First-principles data

vdW-DF run on monoclinic HfSn2SiO8 in C2 finished: formation energy per atom = -2.19 eV atom⁻¹